Calculated properties

With Boltzmann equation in r²SCAN+U, we obtain for PtVO4 (platinum vanadium oxide) (space group I41md, tetragonal) (remark: without scattering by spins) a ratio of the best direction's lattice thermal conductivity to the worst's at 300 K by the Boltzmann equation in r2SCAN+U of 1.53, a lattice thermal conductivity in its worst direction at 300 K by the Boltzmann equation in r2SCAN+U of 22.51 W/(m K) and a mean lattice thermal conductivity in r2SCAN+U at 300 K of 26.5 W/(m K).

Calculations on ZnNi4O5 (zinc nickel oxide) (space group C2/m, monoclinic) with Boltzmann equation in r²SCAN+U (remark: without scattering by spins) yield a ratio of the best direction's lattice thermal conductivity to the worst's at 300 K by the Boltzmann equation in r2SCAN+U of 1.50, a lattice thermal conductivity in r2SCAN+U at 300 K in the worst direction of 15.2 W/(m K) and a mean lattice thermal conductivity at 300 K by the Boltzmann equation in r2SCAN+U of 19.30 W/(m K).